hexagonal ScInO₃ (#194), conduction-band electrons by r2SCAN + spin-orbit coupling => Seebeck coefficient at 600 K and a carrier concentration of 1e+18 cm⁻³ -437 uV/K, Seebeck coefficient at 600 K and a carrier concentration of 1e+19 cm⁻³ -244 uV/K, Seebeck coefficient at 600 K and a carrier concentration of 1e+20 cm⁻³ -91 uV/K
PbAl2O4 (Ama2) by r²SCAN => high-frequency edge of the phonon DOS 950 cm-1, highest Γ-point LO phonon wavenumber 950 cm-1, first moment of the normalized phonon density of states 412 cm-1, Debye temperature ΘD based on the mean phonon frequency ⟨ω⟩ 791 K, largest phonon band gap 46 cm-1, vibrational zero-point energy 76.7 meV/atom
monoclinic BaTaF₇ (#11), conduction-band electrons by r2SCAN + spin-orbit coupling (remark: The electrons are so heavy that they may hop rather than move in bands, which the calculation assumes) => (PF/τ)_max (300 K) 3.0 ×10¹⁰ W/(m K² s), (PF/τ)_max (600 K) 2.1 ×10¹⁰ W/(m K² s), (PF/τ)_max (900 K) 1.6 ×10¹⁰ W/(m K² s)
orthorhombic Y₂CuInS₄ (#63), positive charge carriers (holes) by HSE06 + spin-orbit coupling => maximum power factor per unit relaxation time (PF/τ) for Seebeck magnitudes ≥ 100 μV/K at 300 K 3.6 ×10¹⁰ W/(m K² s), maximum power factor per unit relaxation time (PF/τ) for Seebeck magnitudes ≥ 100 μV/K at 600 K 9.6 ×10¹⁰ W/(m K² s)
orthorhombic YAgSe₂ (#19) by r²SCAN => rms vibrational amplitude of silver along a single axis at T = 0 K 0.054 Å, rms vibrational amplitude of yttrium along a single axis at T = 0 K 0.042 Å, rms vibrational amplitude of selenium along a single axis at T = 0 K 0.044 Å
MgAgAs-type hafnium nickel tin by r²SCAN (remark: signs depend on the cell's orientation) => ionic contribution to the electro-optic coefficient r41 -0.57 pm/V
monoclinic palladium diselenide (#15) by r²SCAN => first moment of the normalized phonon density of states 152 cm-1, Debye temperature ΘD based on the mean phonon frequency ⟨ω⟩ 292 K, largest phonon band gap 0 cm-1, vibrational zero-point energy 28.4 meV/atom, specific heat cv at 298 K 0.269 kJ/(kg K)
CdAlSbTe (R3m) by HSE => electronic dielectric constant 8.62, refraction index 2.94, linear birefringence 0.043, sub-bandgap reflectance 0.242, high-frequency polarizability α∞ 21.6 Å³ per formula unit